Simulation summary

Calculations on the band of the antisymmetric C-H stretch of CH3 bonded to Ge (2 modes per cell) at the reacting site after the step GeH3CH3(g) → GeH2CH3* + H* (at the two atoms of one dimer (bare Si and bare Si)) on clean (2 × 1) Si(001) surface (2.4 nm² cell) with r2SCAN+rVV10 (remark: the product may have lower forms) yield an intensity-weighted band centre (harmonic) of 3123 cm-1, a ν$_{anh}$ (Morse estimate) of 2995 cm-1 and an ω$_{harm}$ (D in place of H) of 2313 cm-1. Calculations on the reaction TaI$_5$* + Si* -> TaI$_4$* + SiI* on silicon-terminated TaSi$_2$(10$\bar{1}$2) precovered with 11.8 Si/nm² (1.53 nm² cell) with harmonic transition-state theory on r2SCAN+rVV10//rev-vdW-DF2 (remark: the same calculation in rev-vdW-DF2 missed its lab check on clean surfaces' barriers; an adsorbed state may be short-lived; the surface itself rearranges; the barrier may be too high, as the path starts above the reactants' lowest state; may be too fast, as any rise to the separated fragments isn't counted) yield a log10 of the forward rate constant in s⁻¹ at 200 °C, per site at unit coverages of 1.2, a log10 of the forward rate constant in s⁻¹ at 300 °C, per site at unit coverages of 3.2 and a log10 of the forward rate constant in s⁻¹ at 400 °C, per site at unit coverages of 4.6. Calculations on interstitial Fe in W2N (I41/amd) with r²SCAN (remark: not checked against measurements; the host's order may not be its lowest; the ideal crystal is unstable in this method; a lower, disordered structure isn't counted) yield a solution energy of Fe relative to bulk Fe of 4.64 eV. With RPBE//r2SCAN+rVV10, we obtain for the reaction N-SiH2(NEt2)* + NH2 → N-SiH(NH2)(NEt2)* + H (ligand's substitution by a radical; following N-H* + SiH2(NEt2)2 → N-SiH2(NEt2)* + HNEt2; the grafted Si is bonded to one NH of the surface) on β-Si3N4(0001) with 6.0 NH2 and 6.0 NH per nm² (1.50 nm² cell) (remark: not checked against measurements; a barrierless path may exist; a higher saddle may lie on the way; a lower path may exist) a ΔE‡ measured from the infinitely separated reactants of 0.24 eV and a backward barrier from the adsorbed products of 0.71 eV. Calculations on an ordered monolayer of the thiol C6H6S (R-SH → RS* + H*, R = phenyl, H* on a surface anion) on adsorbate-free wurtzite-structure ZnO(10$\bar{1}$0) (3.98 molecules per nm², 2 per cell) with rev-vdW-DF2 (remark: not checked against measurements) yield a ΔE$_{rxn}$ per molecule (vs uncoated surface + gas, negative if favourable) of -2.13 eV and an energy change per unit area on reaction of the gas with the uncoated surface (negative if energy is released) of -8.5 eV/nm². Calculations on the gas-phase reaction Ru(cyclo[CHCHCHCHN])(EtCp) + C6H5OH → Ru(OC6H5)(cyclo[CHCHCHCHN]) + EtCpH (second reactant: a molecular model of a phenolic hydroxyl; surface modeled: an oxidised carbon mask, or a resist; EtCpH: 1-ethylcyclopentadiene) with PBE0-D3(BJ)//ωB97X-D3(BJ) (remark: not checked against measurements; the new group bends back onto the metal, which a surface may not allow) yield an enthalpy of reaction at 298 K of 233.4 kJ/mol. Calculations on a Hf atom (bonded to 4 O at 1.94 to 2.01 Å and 1 Se at 3.15 Å; 4.6 Å from the defect's centre; 1.4 Å into the amorphous HfO2 from the interface) at an O vacancy with added H (charge +3; 0.9 Å into the amorphous HfO2 from the interface) in a stack of amorphous HfO2 on monolayer WSe2 with HSE06 ΔSCF on HSE06+D3(BJ) geometries (remark: atoms' shifts narrowly missed their lab check; one small model of the interface; includes a wider rearrangement of the stack; an unsure alignment; atoms move off their sites; the passivant doesn't stay bonded at the defect; the frozen core made Hf's shifts 21% too large in test molecules) yield a Hf 4f CLS vs. mean BE inside defect-free a-HfO$_2$ of 0.40 eV. With PBEsol ΔSCF on r2SCAN+rVV10 geometries, we obtain for an F atom (bonded to C, and to Hf of the surface) of intact adsorbed hexafluorobutadiene on fluorinated ($\bar{1}$11) surface of monoclinic HfO$_2$ with 18.3 F atoms per nm² (coverage 0.76 per nm²) (remark: its lab check passed, but had no case like this; the surface is metastable, as it has a lower form) a binding energy E$_b$ of the fluorine 1s level with respect to the vacuum level of the surface without adsorbates (calibrated to one measured line) of 693.35 eV. Calculations on the band of the twist of NH2 bonded to two Ru (one mode per cell) at the reacting site before the step NH2* → NH* + H* (earlier: NH2 is adsorbed alone) on pristine Ru(0001) (1.0 nm² cell) with PBEsol (remark: such values missed their lab check in r2SCAN+rVV10) yield a harmonic frequency of 605 cm-1. Calculations on an F atom (bonded to W; F-W 1.83 Å) of intact adsorbed WF6 on AlN(0001), with three F for every four top Al atoms (coverage 1.00 per nm²) with HSE06 ΔSCF on r2SCAN+rVV10 geometries (remark: its lab check passed, but had no case like this; the slab has an unscreened polarization field; the slab's own field lowers the top's lines by roughly 0.55 eV against the substrate's; a bond of the surface opens; less sure, as electrons probably drifted into a level that the hole pulls down) yield a binding energy E$_b$ of the fluorine 1s level with respect to the vacuum level of the surface without adsorbates (calibrated to one measured line) of 692.89 eV. With B3LYP-D4/C-PCM, we obtain for the second transition state in the aqueous cleavage of the Ta-N bond of TaO(OH)2-NHTaO(OH)2 (a cluster model of the oxidised surface of a nitride of Ta) by HF2⁻ (3 further explicit waters, etchant at 1 mol/L, a path on which the metal first binds the new group; at this point: Ta-F forms and H transfer) a distance between the central Ta and the leaving N of 2.199 angstrom, an imag. freq. (abs. value) of 104 cm-1, a length of the forming Ta–F bond of 3.225 angstrom and a ∠(incoming group···central atom–leaving group) of 91 °. With PBEsol, we obtain for the band of the bend of OH bonded to three Al (the lower in wavenumber of 2 such; one mode per cell) at the reacting site after the step O-SiMe3* + AlMe3 → O-AlMe2* + SiMe4 (earlier: SiMe3(NMe2) binds at O-H and loses NMe2 as HNMe2) on hydroxylated α-Al$_2$O$_3$(0001) (15.3 bridging OH/nm²) (1.4 nm² cell) (remark: not checked against measurements; the product may have lower forms; less sure, as it couples to atoms that were held) an integrated IR absorption intensity per cell, polarised along the surface normal of 17 km/mol. Calculations on the reaction Mg-O + H2 → Mg-H + H-O of one molecule with one Mg-O bond in MgSiO$_3$ in non-crystalline form (at one 1.91 Å bond picked for a low transition state, with the attacked Mg bonded to 5 O, and the leaving O to 1 Si and 2 Mg at angles of 88° and 170° to the bond) with PBE0-D3(BJ) on r2SCAN+rVV10 geometries (remark: a learned potential made the glass) yield a calculated gamma-point energy gap of the simulation cell before exposure to the molecule of 6.18 eV and a calculated Γ-point band gap of the supercell in the pre-reaction complex of 6.17 eV. Calculations on Zn-site K in ZnTe with DD-RSH-CAM yield a nearest-neighbour distance d$_{NN}$ of K (neighbour: Te), charge +1 of 3.28 angstrom, a displacement of K from the lattice site in charge state +1 of 1.45 angstrom, a nearest-neighbour distance d$_{NN}$ of K (neighbour: Te), charge 0 of 3.03 angstrom, a displacement of K from the lattice site in charge state 0 of 1.32 angstrom, a nearest-neighbour distance d$_{NN}$ of K (neighbour: Te), charge -1 of 3.00 angstrom and a displacement of K from the lattice site in charge state -1 of 2.02 angstrom. Calculations on $\mathrm{Li_{Zr}}$ in ordered Hf$_{0.5}$Zr$_{0.5}$O$_2$ (#2) (an ordered alloy, with the pure elements as reservoirs) with r2SCAN with HSE06 band edges (remark: an unsure finite-size correction; not checked against measurements) yield a formation energy ΔE$_f$ with the Fermi level at the center of the bandgap of 7.35 eV and a stable charge state q at midgap E$_F$ of -3 e. Calculations on O diffusion along the Σ5 (001) twist grain boundary in bcc Mo with r²SCAN (remark: this method missed its lab check; the path in the bulk is nearly flat, and its top is unsure) yield a change in diffusion activation energy from bulk to boundary (direction of lowest activation energy) of 1.03 eV and an activation energy in the easiest direction minus the bulk value, plus the segregation energy of -1.67 eV. With LAK on r2SCAN geometries, we obtain for an O atom (neighbours Ga at 1.87 Å (which has 4 O), Ga at 1.88 Å (4 O), Zn at 2.06 Å (4 O), In at 2.35 Å (6 O); 3.94 Å from the defect) at an O vacancy holding one H (charge +1; as H on metal; the missing O was bonded to 1 In and 2 Ga; nearest metals Ga at 1.7 Å, Ga at 2.2 Å, In at 2.3 Å, In at 3.0 Å and Zn at 3.4 Å) in amorphous InGaZnO_x (In/Ga/Zn molar ratio 2/1/1) (remark: such values missed their lab check; a learned potential made the glass) a ¹⁷O quadrupolar coupling constant C_Q of -2.57 MHz and an EFG tensor asymmetry of 0.56. With DD-PBE0, we obtain for oxygen vacancy in amorphous mixed In–La oxide, metal ratio In:La = 5:1 (mean over sites) (remark: a learned potential made the glass; not checked against measurements) a minimum single-hop barrier for vacancy migration, q = +2 of 0.36 eV. Calculations on the oxidative attack of Br$_2$ on the In–Sb bond of the InCl$_2$(H$_2$O)–SbH$_2$ cluster model of InSb in water (3 further explicit waters, etchant at 1 mol/L, multistep oxidation) with r2SCAN-D4/SMD//B3LYP-D4 (remark: this method missed its lab check; no saddle was found, so a constrained structure stands in for it; in ωB97M-V/SMD it lies below a neighboring minimum, so is no barrier from that side; includes the metal's uptake of water; the metal may hold too few waters) yield a ΔG$_{rel}$ of the first saddle point vs. separated reactants, new Sb-Br bond with Br-Br breaking, 25 °C of 21.6 kJ/mol. Calculations on Ag on Si's site in zinc-blende SiGe (F-43m) (an ordered alloy, charge -2, spin 1/2, about C1 symmetry) with HSE06 yield a net spin magnetization summed over all Ag sites of 0.15 electrons, a net spin magnetization summed over all Ge sites of 0.58 electrons and a net spin magnetization summed over all Si sites of 0.26 electrons. Calculations on the ($\mathrm{Al_{Ga}}$–$\mathrm{Ca_{Ga}}$) defect complex in GaN (charge +1, spin 1, about C1 symmetry, nucleus: N with 3 Ga at 1.96 to 1.98 Å and 1 Ca at 2.27 Å, with the most spin) with HSE06 yield a principal component of A(¹⁴N) with the smallest absolute value of -4.16 MHz, a ¹⁴N principal hyperfine coupling constant (middle by magnitude) of -4.19 MHz, a ¹⁴N hyperfine A-tensor eigenvalue with the largest absolute value of 48.8 MHz and a core contribution to A$_{iso}$(¹⁴N) of -18.0 MHz. With HSE06, we obtain for Zr on Si's site next to interstitial K in alpha-quartz SiO2 (P3221) (charge 0, spin 1/2, about C1 symmetry, nucleus: O with 2 Si at 1.62 Å, 3.31 Å from the atom with the most spin) (remark: this charge is never the stable one) a ¹⁷O Fermi contact term of -15.9 MHz, a ¹⁷O dipolar hyperfine coupling T (A∥ = a$_{iso}$ + 2T) of -0.77 MHz, a ¹⁷O quadrupole coupling constant of -5.35 MHz, an asymmetry parameter of the electric-field-gradient (EFG) tensor of 0.25, a spin density integrated over the atom's Voronoi cell of 0.016 electrons and a s-orbital spin population in the atom's PAW sphere of 0.002 electrons. With r²SCAN, we obtain for $\mathrm{v_{O}}$ in ceria (CeO$_2$) (#225) (net spin 0 μB at charge +2 and 1 μB at charge +1) (remark: depends on the cell's size; such energies were too low in their lab check) a vertical photoionization energy for electron emission from charge state +1 of 0.27 eV and a vertical emission energy for radiative capture of a hole by the defect in charge state +1 of 1.96 eV. With r²SCAN, we obtain for B on Si's site next to Si on Hf's site in HfSiO4 (I41/amd) (charge -1, atom: B with 4 O at 1.45 to 1.57 Å, part of the defect) a ground-state Bader charge of B of 2.38 e. Calculations on the ligand transfer O* + Htfac → O-H* + tfac* (tfac = trifluoroacetylacetonate), which hands tfac to a top Mg atom (originally bonded to 5 O) on clean MgO(100) (1.41 nm² cell) with r2SCAN+rVV10 (remark: not checked against measurements; no saddle was found; the barrier from the intact adsorbed state is unknown) yield an activation energy from the initial state of 0.00 eV. Calculations on the reaction TaH3(NH3)Cp2* → TaH2(NH3)Cp2* + H* on N-terminated ε-TaN(10-11) with r2SCAN+rVV10//rev-vdW-DF2 (remark: the same calculation in rev-vdW-DF2 missed its lab check; an adsorbate's ring lies on the surface, and has nearly left its metal; a lower path, on which other bonds change too, may exist) yield an activation energy from the adsorbed reactant of 0.47 eV. Calculations on Ta_S point defect in suspended monolayer 2H-MoS$_2$ with HSE06 (remark: the spin is unsure; such sites, shapes and spins missed their lab check) yield a net spin magnetic moment (q = -1) of 2 Bohr magnetons. With r²SCAN, we obtain for Nb on Si's site at the C core of the Frank partial of vacancy type in SiC (P63mc) (4H polytype, Burgers vector 1/4[0001], line along ⟨11-20⟩, fault plane (0001), lowest core structure found, one defect per 12.3 Å of line) (remark: not checked against measurements) a charge transition level ε(+1/0) at the dislocation core, relative to the bulk VBM of 1.27 eV, a Fermi level above the bulk VBM at which the defect in the bulk changes between charge states +1 and 0 of 1.78 eV and a Fermi level above the bulk VBM at which the defect in the bulk changes between charge states 0 and -1 of 2.43 eV. With PBEsol ΔSCF on r2SCAN+rVV10 geometries, we obtain for an O atom (in CH3O; bonded to C, and to Ge of the surface) of the adsorbed product of the step MeOH → OMe* + H* (MeOH dissociates at a bond to H) on bare Ge(100) slab with p(2×2) dimer buckling (coverage 0.78 per nm²) (remark: not checked against measurements; the product may have lower forms) an O 1s CLS (ref. O bonded to H and C in MeOH gas) of -3.31 eV. With transition-state theory with Eckart tunneling on r2SCAN-D4//ωB97X-D3(BJ), we obtain for the gas-phase protolysis Al(CH3)2Cl + HBr → Al(CH3)2Br + HCl (remark: the same calculation in ωB97M-V missed its lab check on rates; overstated, as the saddle lies below the reactants) a decadic logarithm of the reaction rate constant in cm³ per molecule per second at 100 °C in the high-pressure limit of -10.2, a decadic logarithm of the reaction rate constant in cm³ per molecule per second at 200 °C in the high-pressure limit of -10.7, a decadic logarithm of the reaction rate constant in cm³ per molecule per second at 300 °C in the high-pressure limit of -11.1 and a decadic logarithm of the reaction rate constant in cm³ per molecule per second at 400 °C in the high-pressure limit of -11.3. With TASK, we obtain for an N dangling bond (backed by three Ga) with added F near the interface of SiO2 on the polar faces of GaN (1.1 Å into the GaN from interface 2, the N face, (000-1), of GaN against SiO2) (remark: one site in one model; one charge is only metastable; a lower structure may be missing; the carrier is trapped on other atoms nearby; the same calculation in HSE06 missed its lab check) an E(+2/+1) − E$_V$, with E$_V$ of GaN of -1.35 eV. Calculations on a single Al adatom at a close-packed step of Ir(100) with r2SCAN+rVV10 yield a shortest distance to an Ir atom at the bottom of the step of 2.51 angstrom, a q$_{Bader}$ at the step foot of 1.74 e and an absolute Hirshfeld spin moment at the foot of the step of 0.00 Bohr magnetons.